Computed values

[MACE-MPA-0 (machine-learned potential)] ordered Hf0.5Ti0.5H2 [P4/nmm, No. 129], superlattice with 2/2 periodicity (remark: doubtful: it relaxed to a cell whose proportions differ from the given one's by over 8%): formation energy per atom = -0.56 eV/atom
[r2SCAN meta-GGA] AgSn [R-3m, No. 166]: formation energy per atom = 0.13 eV/atom
[B3LYP] In4AlGaN6 [Pm, No. 6], superlattice with 1/1 periodicity: theoretical E_gap = 1.63 eV
[RPBE+D3] CdInAlS4, sheet, two layers, turned 180°, S over a deeper S (remark: doubtful): valence band maximum below the vacuum level = 4.99 eV